Simulation summary

Task: estimate the r2SCAN+rVV10 result for (0001)-oriented 4H-SiC bearing a single OH on every first-layer Si, following ligand exchange of OH for F at an areal density of 3.1 × 10¹⁴ cm⁻² (cell area 0.98 nm²) (remark: on the hexagonally stacked one of this polytype's two terraces; the starting surface has a lower form; this method missed its lab check on level shifts).
Answer: highest occupied state of the slab's upper half relative to the vacuum level -6.50 eV and vacuum-referenced CBM projected on the upper half of the slab -3.50 eV

Q: What does ωB97M-V//ωB97X-D3(BJ) give for the gas-phase dissociative ionization e⁻ + BMe2(OiPr) → BMe2⁺ + OiPr + 2 e⁻ (remark: not checked against measurements)?
A: The 0 K thermochemical limit for the reaction is 11.80 eV.

Q: What does r2SCAN on r2SCAN+rVV10 geometries give for a surface Zr atom (bonded to 6 O, and to N of the adsorbate; 1.5 Å below the adsorbate-free surface's top heavy atom; one of 2 alike) beside the adsorbed product of the step O-H* + Hf(NMe2)4 → O-Hf(NMe2)3* + HNMe2 on OH-terminated m-ZrO2(-111) (4.5 bridging OH nm⁻²) (adsorbed at an areal density of 0.75/nm²) (remark: the product may have lower forms)?
A: The ground-state Bader charge of Zr is 2.65 e, the Bader charge on core-ionised Zr, counting the hole's positive charge is 2.67 e and the range (max − min) of Zr 3d5/2 shifts over like atoms in the initial-state approximation is 0.25 eV.

Task: estimate the RPBE//rev-vdW-DF2 result for the reaction CH3CHCH* → CH3CCH* + H* on Ni(111) (remark: not checked against measurements).
Answer: reaction energy with each species adsorbed separately -0.46 eV

Task: estimate the r2SCAN+rVV10 result for a free-standing (100) film of 8 cation layers cut from tetragonal (P42/nmc) Hf0.5Zr0.5O2 (indexed on a 3.6 × 3.6 × 5.2 Å cell, Hf and Zr in alternate planes, with 2 × (O replaced by 2 F) on each face per 37 Å² cell) (remark: not checked against measurements; it may have no barrier to the lower form; only metastable; the k-mesh can miss a band edge).
Answer: electron affinity (EA) based on the bulk conduction band edge, averaged over the top and bottom surfaces 5.10 eV

Q: What does r2SCAN give for an O atom (neighbours Zn at 1.92 Å (which has 3 O), Zn at 2.02 Å (4 O), Zn at 2.11 Å (4 O), In at 2.12 Å (5 O); 3.0 Å from the defect) at an O vacancy holding one H (charge +1; as H on metal; the missing O was bonded to 1 Ga and 2 Zn; nearest metals Ga at 1.8 Å, Zn at 2.1 Å, Zn at 2.8 Å, In at 3.1 Å and Ga at 3.7 Å) in a-InGaZnO4 (low density, 4.75 g/cc) (remark: not checked against measurements; a learned potential made the glass; without the cell's charged background, about 0.2 eV higher per unit of positive charge; with the core hole its sign may differ)?
A: The initial-state O 1s binding energy relative to the average for oxygen in the defect-free film is 0.48 eV and the initial-state O 1s core-level binding energy shift relative to the same atom in the defect-free structure is 0.45 eV.

Task: estimate the r2SCAN result for carbon (C) (Fd-3m) (pure shear stress on the (111) plane in the [1-10] direction).
Answer: strain perpendicular to the slip plane at a shear strain of 21% 1.9 %, strain perpendicular to the slip plane at a shear strain of 24.5% 2.5 %, strain perpendicular to the slip plane at a shear strain of 28% 3.2 %, strain perpendicular to the slip plane at a shear strain of 29% 3.7 %, strain perpendicular to the slip plane at a shear strain of 29.8% 3.9 % and strain perpendicular to the slip plane at a shear strain of 30.6% 4.5 %

Task: estimate the r2SCAN with semicore states result for an O atom (bonded to 3 In and 1 Zn at 1.88 to 2.33 Å) in amorphous indium-zinc oxide (5:1 In:Zn) (non-defective cell, melt-quench realization 1) (remark: such values missed their lab check; a learned potential made the glass).
Answer: C_Q (e²qQ/h) of ¹⁷O 3.71 MHz

Q: What does PBE0-D3(BJ)//ωB97X-D3(BJ) give for the gas-phase formation of Ir(SiH3)(CO)3 and HCl from IrCl(CO)3 and SiH4 by silylation (remark: not checked against measurements)?
A: The singlet TS enthalpy at 298 K with respect to the isolated reactants (step 2 of 2) is 50.6 kJ mol⁻¹.

Task: estimate the transition-state theory on optB88-vdW//r2SCAN+rVV10 result for MoO2Cl2 adsorbed on a full inhibitor layer of 2,2,6,6-tetramethyl-3,5-heptanedione (enol) (bound by Hthd + NH2* → C11H19O2* + NH3; 1.7 per nm²) on amorphous Si3N4 with 4.3 NH2 and 4.3 NH per nm² (1.16 nm² cell) (remark: not checked against measurements; one patch of a glass that a learned potential made; the slab has a lower form; with estimated vibrations).
Answer: log10(k_des/s⁻¹) for molecular desorption at 250 °C 12.8

Q: What does r2SCAN+rVV10 give for one Cl2 molecule in densified SiO2 glass (lowest-energy site in one cell, centered 2.48 Å from the nearest atom of the pristine glass, shortest contact Cl–O 2.61 Å) (remark: not checked against measurements; the glass is a bond-switching model; for the intact gas, which may also react with the glass)?
A: The solution energy E_sol (gas-phase reference, negative = bound) is 0.30 eV and the ZPE correction to E_sol is 0.04 eV.

Q: What does RPBE ΔSCF on r2SCAN+rVV10 geometries give for an N atom (in NH; bonded to H, and to 3 Mo of the surface) of the adsorbed product of the step NH2* → NH* + H* (earlier: NH2 is adsorbed alone) on Mo(110) (clean surface) (adsorbed at an areal density of 0.89/nm²) (remark: the product may have lower forms)?
A: The N 1s core-electron binding energy (CEBE) from EF on a scale anchored to one measured line is 397.33 eV.

Q: What does transition-state theory on optB88-vdW//r2SCAN+rVV10 give for the reaction Si-H* + SiH2I2 → Si-I* + SiH3I on 2×1-reconstructed Si(100) with both atoms of each dimer terminated by one H apiece (surface cell area 1.18 nm², p = 10 Pa) (remark: r2SCAN+rVV10 missed its lab check on sticking probabilities)?
A: The log10 of the net rate per site in s⁻¹ at 150 °C, ignoring competing reactions is -10.6, the log10 of the net rate per site in s⁻¹ at 250 °C, ignoring competing reactions is -8.6, the log10 of the net rate per site in s⁻¹ at 350 °C, ignoring competing reactions is -7.2 and the log10 of the net rate per site in s⁻¹ at 450 °C, ignoring competing reactions is -6.1.

Task: estimate the r2SCAN+rVV10 result for the reaction Al* + Ga(CH3)3(g) → [1 Ga in Al's place]* + Al(CH3)3(g) at a top Al atom (originally bonded to 3 O) on clean amorphous Al2O3 surface (cell area 1.11 nm²) (remark: not checked against measurements; one patch of a glass that a learned potential made).
Answer: reaction energy of the conversion 2.12 eV

Task: estimate the ωB97M-V/SMD//B3LYP-D4 with 12 explicit outer waters result for the [ZrF7]³⁻ trianion in the aqueous phase (capped octahedral, singlet).
Answer: intrinsic atomic orbital charge summed over the explicit outer waters -0.68 e

Q: What does DD-r2SCAN give for Zr on Hf's site next to a vacancy of O in monoclinic HfO2 (P21/c) (on the O site with 3 Hf neighbours at a mean 2.08 Å, net spin 1 μB at charge +1 and 0 μB at charge 0, in a metastable form at charge 0) (remark: such values missed their lab check)?
A: The free-to-bound emission linewidth at 0 K (electron capture in charge state +1) is 0.47 eV.

Task: estimate the r2SCAN molecular dynamics result for one impact of a neutral 5 eV H atom on bare (111) face of Cu (0° off normal, aimed 0.1 Å from the uppermost Cu, initial line of flight 0.10 Å from top Cu and 1.36 Å from Cu at depth 2.1 Å, T_sub = 0 K, depth w.r.t. the uppermost host atom (+ below, − above)) (remark: the total energy wasn't well conserved; one trajectory, not a mean; leaves out the loss to the electrons, which may be larger).
Answer: increase in potential energy at t = 0.3 fs -0.06 eV, increase in potential energy at t = 2.2 fs -1.06 eV, increase in potential energy at t = 4 fs -2.10 eV, increase in potential energy at t = 6.2 fs 4.73 eV, increase in potential energy at t = 6.5 fs 4.68 eV and increase in potential energy at t = 8.5 fs -2.12 eV

Task: estimate the r2SCAN+rVV10 result for (Mg, Si)-codoped w-AlN with Mg on 16.7% and Si on 16.7% of cation sites (stress-free, Al32Mg8Si8N48 SQS supercell, one configuration, monodomain) (remark: this method missed its lab check).
Answer: piezoelectric modulus d33 5.5 pm/V, piezoelectric modulus d31 -2.3 pm/V, piezoelectric modulus d15 -2.7 pm/V and piezoelectric strain coefficient d33,f of a laterally clamped film, along c 4.15 pm/V

Task: estimate the transition-state theory on RPBE result for an individual Cu atom on the (0001) surface of Co (remark: the same calculation in r2SCAN+rVV10 missed its lab check on barriers; only a scale, as the barrier is under 3 kT).
Answer: adatom hop rate per path along the easy diffusion direction at 25 °C 1.6e+11 s⁻¹, adatom hop rate per path along the easy diffusion direction at 100 °C 2.5e+11 s⁻¹, adatom hop rate per path along the easy diffusion direction at 250 °C 4.3e+11 s⁻¹ and adatom hop rate per path along the easy diffusion direction at 400 °C 5.8e+11 s⁻¹

Task: estimate the HSE06 + one-dimensional multiphonon theory result for Y on Ge's site in diamond-cubic Ge (Fd-3m) (net spin 0 μB at charge +1 and 1 μB at charge 0) (remark: it has rearranged away from the named sites; one charge is never the lowest (negative U); from an extrapolated curve; such values missed their lab check badly, and real capture can be far faster).
Answer: hole trapping cross-section at room temperature, direct multiphonon mechanism, trap charge 0 before capture 1.2e-14 cm², hole trapping cross-section at 150 K, direct multiphonon mechanism, trap charge 0 before capture 2.2e-14 cm², hole trapping cross-section at 450 K, direct multiphonon mechanism, trap charge 0 before capture 8.4e-15 cm², hole capture coefficient Cp at room temperature by direct multiphonon capture, initial charge state 0 2.3e-07 cm³/s and Ea(σp) near 300 K, q = 0 before capture -0.02 eV

Q: What does PBEsol give for rutile TiO2 with 1 Al for Ti and 1 Sb for Ti in 16 formula units (lowest arrangement found, stress-free, space group Fmm2, the ideal rutile cell's axes a ≤ b) (remark: not checked against measurements; undoped rutile TiO2 comes out much too soft; includes local shifts around the defects)?
A: The average polar displacement of Ti along a is 0.000 Å, the average b-axis polar displacement of titanium atoms is 0.000 Å and the average c-axis polar displacement of titanium atoms is 0.008 Å.

Task: estimate the r2SCAN result for an In atom (bonded to 5 O; to 6 O without the defect; 2.70 Å from the defect) at an O vacancy holding two H (charge 0; as two H on metals; the missing O was bonded to 4 In; nearest metals In at 2.1 Å, In at 2.4 Å, In at 2.7 Å, In at 2.8 Å and In at 3.5 Å) in In2O3 with an amorphous structure (remark: not checked against measurements; a learned potential made the glass; includes a lasting rearrangement of the glass; with the core hole its sign may differ).
Answer: initial-state In 1s binding energy relative to the average for indium in the defect-free film 0.09 eV and initial-state In 1s core-level binding energy shift relative to the same atom in the defect-free structure 0.17 eV

Task: estimate the harmonic transition-state theory on optB88-vdW//rev-vdW-DF2 result for the reaction Ti(C6H6)* → Ti* + C6H6* on Si-terminated TiSi(210) (axes b < c < a) (remark: the same calculation in rev-vdW-DF2 missed its lab check on barriers; no saddle was found on the path).
Answer: log10 of the forward rate constant in s⁻¹ at 200 °C -3.0, log10 of the forward rate constant in s⁻¹ at 300 °C 0.2, log10 of the forward rate constant in s⁻¹ at 400 °C 2.5 and log10 of the reverse rate constant in s⁻¹ at 300 °C, per site at unit coverages 13.0

Q: What does r2SCAN+rVV10 give for one HF molecule in Si27C18O45H54 supercell representing low-k OSG (SiCOH) with 2 terminal methyls per 3 Si (one cell's bottleneck site, center-to-nearest-atom distance 2.43 Å in the unperturbed glass, closest contact pair H/H at 2.20 Å, evaluated at the saddle point) (remark: the glass is a bond-switching model; a lower path may be missing)?
A: The Bader charge q_mol of the molecule is -0.02 e, the molecular bond length d is 0.933 Å, the max. atomic displ. (host atoms) is 0.23 Å and the glass strain energy is 0.02 eV.

Q: What does optB88-vdW//rev-vdW-DF2 give for the surface reaction RuH(PF2)2(PF3)_ads → Ru(PF2)2(PF3)_ads + H_ads on single-crystal Ru(0001) (remark: the same calculation in rev-vdW-DF2 missed its lab check)?
A: The ETS − EIS, with the adsorbed reactant as initial state is 0.18 eV.

Q: What does transition-state theory on ωB97M(2)//PBE0-D3(BJ) give for the gas-phase reaction Ba(dmap)2 + H2O → Ba(OH)(dmap) + Hdmap (dmap: 1-dimethylamino-2-propoxo) (remark: not checked against measurements; the saddle lies below the separated products; the reactants first form a complex; the barrier from the reactants' complex may be much higher)?
A: The log10(k′/s⁻¹), with k′ the pseudo-first-order rate constant at 100 Pa co-reactant and 200 °C is 5.5, the log10(k′/s⁻¹), with k′ the pseudo-first-order rate constant at 100 Pa co-reactant and 300 °C is 6.3 and the log10(k′/s⁻¹), with k′ the pseudo-first-order rate constant at 100 Pa co-reactant and 400 °C is 6.9.

Task: estimate the r2SCAN with semicore states result for an O atom (bonded to 2 Ga and 1 Zn at 1.85 to 1.97 Å) in amorphous In-Ga-Zn-O (In:Ga:Zn = 3:2:1) (non-defective cell, melt-quench realization 1) (remark: such values missed their lab check; a learned potential made the glass).
Answer: C_Q (e²qQ/h) of ¹⁷O 3.71 MHz

Q: What does a collision-limit estimate on ωB97M(2)//PBE0-D3(BJ) give for the gas-phase reaction AlMe2Ph → AlMe2 + Ph (remark: not checked against measurements)?
A: The log10 of an upper bound on the high-pressure rate constant in s⁻¹ at 200 °C is -25.3, the log10 of an upper bound on the high-pressure rate constant in s⁻¹ at 300 °C is -17.6 and the log10 of an upper bound on the high-pressure rate constant in s⁻¹ at 400 °C is -12.1.

Task: estimate the r2SCAN + Boltzmann transport with a constant mean free path result for ScCuSi (Pnma) (DFT-r2SCAN optimised structure, b0 < a0 < c0) (remark: this method missed its lab check; the bands' parts of the mean Hall coefficient nearly cancel, so unequal scattering could change even its sign).
Answer: 1/(e·abs(mean RH)) at 295 K 1.17 ×10²² cm⁻³ and Hall mobility at 295 K divided by the mean free path in nm 1.56 cm²/(V s)

Task: estimate the RPBE on rescaled r2SCAN geometries result for O bound to a monovacancy in elemental tantalum (Ta) (Im-3m) (exposed to H2O and H2 at 1 bar each, equilibrium vacancy population, compound formation suppressed) (remark: not checked against measurements).
Answer: log10 of the equilibrium concentration of dissolved O in atoms per host atom at 100 °C -13.1, log10 of the equilibrium concentration of dissolved O in atoms per host atom at 400 °C -7.9 and log10 of the equilibrium concentration of dissolved O in atoms per host atom at 800 °C -5.2

Task: estimate the rev-vdW-DF2 result for surface-bound Ta(CH3NCH2) on aluminum-terminated Al3Ta(110).
Answer: net Bader charge of the adsorbate -1.16 e, change in work function due to adsorption of one adsorbate per 1.4 nm² -0.31 eV and highest harmonic vibrational frequency of the adsorbate 2990 cm^-1

Task: estimate the r2SCAN+rVV10 result for wurtzite Zn0.67Mg0.33O with Y on 12.5% of the cation sites and compensating vacancies on 6.25% of the cation sites (stress-free, one quasi-random Zn23Mg16Y6O48 cell).
Answer: crystal density 4.596 g/cc, effective frequency of polar phonons polarized perpendicular to c 374 cm^-1 and ω_eff,∥ of the polar phonons (∥ c) 316 cm^-1